Computed values

- 33R-SiC, at a temperature of 600 K: r2SCAN meta-GGA upper cut-off frequency enclosing 50% of the integrated spectral thermal conductivity κ(ω) 205 cm-1, upper cut-off frequency enclosing 90% of the integrated spectral thermal conductivity κ(ω) 399 cm-1
- PdNb2O6 (C2/c), at 600 K: r2SCAN meta-GGA upper cut-off frequency enclosing 50% of the integrated spectral thermal conductivity κ(ω) 65 cm-1, upper cut-off frequency enclosing 90% of the integrated spectral thermal conductivity κ(ω) 269 cm-1
- LaAs2P3 (P21/m), at 300 K: r2SCAN meta-GGA upper cut-off frequency enclosing 50% of the integrated spectral thermal conductivity κ(ω) 53 cm-1, upper cut-off frequency enclosing 90% of the integrated spectral thermal conductivity κ(ω) 197 cm-1
- OsSbS (P2₁/c, No. 14), at a temperature of 600 K: r2SCAN meta-GGA upper cut-off frequency enclosing 50% of the integrated spectral thermal conductivity κ(ω) 74 cm-1, upper cut-off frequency enclosing 90% of the integrated spectral thermal conductivity κ(ω) 136 cm-1
- NiCaLiF₆ (P3̄1c, No. 163), at a temperature of 300 K: r2SCAN+U upper cut-off frequency enclosing 50% of the integrated spectral thermal conductivity κ(ω) 64 cm-1, upper cut-off frequency enclosing 90% of the integrated spectral thermal conductivity κ(ω) 183 cm-1
- Zn₂SiO₅ (Imm2, No. 44), at a temperature of 300 K: r2SCAN meta-GGA upper cut-off frequency enclosing 50% of the integrated spectral thermal conductivity κ(ω) 47 cm-1, upper cut-off frequency enclosing 90% of the integrated spectral thermal conductivity κ(ω) 96 cm-1
- SnCu₃ (P6₃/mmc, No. 194), at a temperature of 300 K: r2SCAN meta-GGA upper cut-off frequency enclosing 50% of the integrated spectral thermal conductivity κ(ω) 51 cm-1, upper cut-off frequency enclosing 90% of the integrated spectral thermal conductivity κ(ω) 147 cm-1
- 1T-HfSe2 (P-3m1), at 300 K: r2SCAN+rVV10 upper cut-off frequency enclosing 50% of the integrated spectral thermal conductivity κ(ω) 38 cm-1, upper cut-off frequency enclosing 90% of the integrated spectral thermal conductivity κ(ω) 99 cm-1
- Mo₂CrLiO₈ (P1̄, No. 2), at a temperature of 300 K: r2SCAN+U upper cut-off frequency enclosing 50% of the integrated spectral thermal conductivity κ(ω) 52 cm-1, upper cut-off frequency enclosing 90% of the integrated spectral thermal conductivity κ(ω) 356 cm-1
- anti-CdI2-type Ti2O (P-3m1), at 300 K: r2SCAN meta-GGA upper cut-off frequency enclosing 50% of the integrated spectral thermal conductivity κ(ω) 159 cm-1, upper cut-off frequency enclosing 90% of the integrated spectral thermal conductivity κ(ω) 293 cm-1
- Be₃ZnTe₄ (P4̄3m, No. 215), at a temperature of 600 K: r2SCAN meta-GGA upper cut-off frequency enclosing 50% of the integrated spectral thermal conductivity κ(ω) 53 cm-1, upper cut-off frequency enclosing 90% of the integrated spectral thermal conductivity κ(ω) 111 cm-1
- SnMgBi₂O₆ (R3, No. 146), at a temperature of 300 K: r2SCAN meta-GGA upper cut-off frequency enclosing 50% of the integrated spectral thermal conductivity κ(ω) 41 cm-1, upper cut-off frequency enclosing 90% of the integrated spectral thermal conductivity κ(ω) 89 cm-1
- Ta₂Sr₃O₈ (C2/c, No. 15), at a temperature of 300 K: r2SCAN meta-GGA upper cut-off frequency enclosing 50% of the integrated spectral thermal conductivity κ(ω) 42 cm-1, upper cut-off frequency enclosing 90% of the integrated spectral thermal conductivity κ(ω) 115 cm-1
- ilmenite-type LiAsO₃, at a temperature of 600 K: r2SCAN meta-GGA upper cut-off frequency enclosing 50% of the integrated spectral thermal conductivity κ(ω) 101 cm-1, upper cut-off frequency enclosing 90% of the integrated spectral thermal conductivity κ(ω) 214 cm-1
- LuY7O12 (I212121), at 600 K: r2SCAN meta-GGA upper cut-off frequency enclosing 50% of the integrated spectral thermal conductivity κ(ω) 53 cm-1, upper cut-off frequency enclosing 90% of the integrated spectral thermal conductivity κ(ω) 115 cm-1
- CdAs₂ (I4₁22, No. 98), at a temperature of 600 K: r2SCAN+rVV10 upper cut-off frequency enclosing 50% of the integrated spectral thermal conductivity κ(ω) 30 cm-1, upper cut-off frequency enclosing 90% of the integrated spectral thermal conductivity κ(ω) 95 cm-1